First-principles data

compound & case & functional & remark & result \\
\hline
protonolysis reaction Ti(CH$_{3}$)Cl$_{3}$(g) + H$_{2}$O$_{2}$(g) → Ti(OOH)Cl$_{3}$(g) + CH$_{4}$(g) & - & transition-state theory with Eckart tunneling on ωB97M-V//ωB97X-D3(BJ) & this method missed its lab check on rates & log10(k$_{∞}$/k$_{coll}$) at 100 °C -10.9; log10(k$_{∞}$/k$_{coll}$) at 200 °C -9.9; log10(k$_{∞}$/k$_{coll}$) at 300 °C -9.2; log10(k$_{∞}$/k$_{coll}$) at 400 °C -8.7 \\
bare anatase-phase TiO$_{2}$ (101) substrate & C atom (bonded to H and 2 C; one of 5 alike) of intact adsorbed aniline, at a coverage of 0.86/nm² & r²SCAN on r²SCAN+rVV10 geometries & - & initial-state Bader charge of C (no core hole) 0.00 e; C Bader charge (core-hole state, incl. hole charge) -1.25 e; increase in the adsorbate's Bader electron population with the core hole (an overestimate of the charge transfer) 0.11; range (max − min) of C 1s shifts over like atoms in the initial-state approximation 0.19 eV \\
the gas-phase dissociation NiMe2(cod)⁻ → NiMe2⁻ + cod & cod: 1,5-cyclooctadiene & ωB97M-V//ωB97X-D3(BJ) & not checked against measurements; the double hybrid and the other functionals disagree & dissociation energy at 0 K 0.35 eV \\
formation of HCO* and H* from HCHO* on the Ru(0001) slab with EtCp preadsorbed at a surface density of 1.9 nm⁻² & periodic surface cell of 1.59 square nanometres & harmonic transition-state theory on RPBE//rev-vdW-DF2 & any barrier to entering the layer is left out & log10 of the reactive sticking probability at 300 °C, assuming no blocking by the layer -2.4 \\
α-Al$_{2}$O$_{3}$ & germanium-silicon pair (Ge$_\text{Al}$–Si$_\text{Al}$), charge -2, C3 symmetry, atom: the defect's Si, with 3 O and 1 Ge as neighbours & r²SCAN & - & Einstein frequency along the stiffest axis (all other atoms fixed) 684 cm-1; Einstein wavenumber along the intermediate principal axis (all other atoms fixed) 684 cm-1; lowest principal Einstein frequency of the atom with the rest of the lattice held fixed 558 cm-1 \\
monoclinic HfO$_{2}$ & aluminum-lutetium pair (Al$_\text{Hf}$–Lu$_\text{Hf}$), charge -1, spin 1/2, about C1 symmetry, nucleus: Hf with 7 O at 2.07 to 2.21 Å, 3.17 Å from the atom with the most spin & PBEsol on HSE06 geometries & this charge is never the stable one; the isotropic part lacks core polarization & ¹⁷⁷Hf isotropic hyperfine parameter a$_{iso}$ -7.87 MHz; dipolar ¹⁷⁷Hf hyperfine coupling constant T (A∥ = a$_{iso}$ + 2T) -0.32 MHz \\
diamond (C) & oxygen-vacancy pair (O$_\text{C}$–V$_\text{C}$), M$_{tot}$ = 0 μ_B at q = +2, M$_{tot}$ = 1 μ_B at q = +1 & DD-r²SCAN & may be a broken-symmetry spin state; such barriers missed their lab check, and real ones can be far lower & height of the crossing point above the initial-state minimum in the configuration coordinate diagram, hole capture at q = +1 0.01 eV; Marcus barrier for hole capture in charge state +1 0.01 eV \\
gas-phase protolysis TaH3Cp2 + N2H4 → TaH3(NH2NH)Cp + CpH & - & ωB97X-D3(BJ) & - & length of the reacting Ta–C bond in the first reactant 2.38 Å; Mayer bond order of the first reactant's reacting tantalum–carbon bond 2.00; Hirshfeld partial charge on the Ta atom of the first reactant 0.25 e; second reactant's reacting H–N bond length 1.02 Å; Mayer bond order of the second reactant's reacting hydrogen–nitrogen bond 0.99 \\
α-SiO$_{2}$ (cristobalite) (101) with 4.9 surface Si-CH$_{3}$ moieties per nm² & etch step (*O)3Si(CH3) + HF(g) + HF(g) → (*O)2SiF(CH3) + *OH + HF(g) (HF breaking the Si-O back bond, with a second HF as the proton's relay), lateral cell size: 1.63 nm² & r²SCAN+rVV10 & the saddle covers only a later part of the step & ZPE(TS) − ZPE(adsorbed reactant) 0.04 eV; vibrational zero-point correction to the saddle-point energy relative to the infinitely separated reactants 0.19 eV \\
zircon-type ZrSiO$_{4}$ & aluminum-phosphorus pair (Al$_\text{Si}$–P$_\text{Si}$), charge +1, spin 1/2, about Cs symmetry, nucleus: Zr with 8 O at 2.07 to 2.30 Å, 2.23 Å from the atom with the most spin & HSE & - & quadrupole interaction constant eQV_zz/h for zirconium-91 16.1 MHz; quadrupole asymmetry parameter 0.85; local spin population from Voronoi analysis -0.010 electrons; integrated s spin density inside the atomic PAW sphere -0.002 electrons; spin-up minus spin-down p occupation in the atom's PAW sphere -0.001 electrons; d-projected spin magnetization within the atom's PAW sphere -0.007 electrons \\
amorphous Ga$_{2}$O$_{3}$ & O atom (bonded to 3 Ga at 1.86 to 1.92 Å) (the lower in coupling of 2 such), quenched sample no. 7, free of defects & HSE06 on r²SCAN geometries & such values missed their lab check; a learned potential made the glass & ¹⁷O quadrupole coupling constant (C_Q) 6.59 MHz \\
the second transition state in the aqueous oxidation of the Si-Si bond of SiHF2-SiH3 (a cluster model of silicon) by H2O2 with HF & 3 further explicit waters, etchant at 1 mol/L, its parts already together, multistep oxidation; at this point: 2 Si-O bonds form, Si-Si breaks and O-O breaks & B3LYP-D4/C-PCM & - & d(Si–Si) for the bond to the leaving group 2.425 Å; magnitude of the imaginary vibrational frequency 446 cm-1; d(Si–O) of the forming bond 2.859 Å; entering group–reaction centre–leaving group angle 106 deg \\